compound; symmetry; theory; volume [Å³ per atom]
Cs₂Na₂Mg₄As₃P; No. 107; PBEsol; 27.8